ordered In0.125Al0.875N (space group P3m1, #156)
functional: PBE
electron band mass: 0.48 m₀

Ga2SeS (space group R3m), +3.38% shear strain between [1-100] and [0001]
functional: r²SCAN+D3(BJ)
remark: doubtful
electron band mass: 0.40 m₀

Ba3O9Ti2Zr (space group Amm2, #38), (001)-plane biaxial strain: +2%
functional: LDA
electron band mass: 0.98 m₀

ordered Al0.5Ga1.5O3 (space group R3, #146), (0001)-plane biaxial strain: +3%
functional: PBE
electron band mass: 0.23 m₀

ordered Cd0.25Zn0.75O (space group Cm, #8), pressure: 12 GPa
functional: PBE+D3(BJ)
electron band mass: 0.10 m₀

ZnAlGaSe4 (space group I-4)
functional: r²SCAN
electron band mass: 0.20 m₀

GeO4W (space group Pnna, #52), (010)-plane biaxial strain: +1%
functional: PBE
electron band mass: 1.88 m₀

Cd2MnTe3 (space group Cm, #8), +3% axial strain along [010] at fixed cross-section
functional: LDA
electron band mass: 0.12 m₀

ordered Sc0.8In0.2N (space group R-3m, #166)
functional: LDA (VWN)
electron band mass: 0.37 m₀

ordered In0.75Ga0.25Se (space group P3m1, #156), +2% biaxial strain parallel to (10-10), zero out-of-plane strain
functional: PBE+D3(BJ)
remark: doubtful: the gap is so narrow that the bands may be inverted
electron band mass: 0.07 m₀

TaNO (space group C2/m), +1.6% biaxial strain in the (001) plane
functional: PBEsol
electron band mass: 1.18 m₀

HfSiC2 (space group P63mc)
functional: mBJ
electron band mass: 0.65 m₀

CoNa2O4Sn (space group C2/m, #12)
functional: r²SCAN+rVV10
electron band mass: 0.52 m₀

BaCaO6TiZr (space group F-43m, #216)
functional: PBE
electron band mass: 0.63 m₀

PtS2Se2Zr, 2D sheet, biaxial strain ε∥ = +0.75%
functional: GLLB-SC
electron band mass: 0.40 m₀

InSbSe2Te (space group R3m)
functional: LAK
remark: doubtful
electron band mass: 0.24 m₀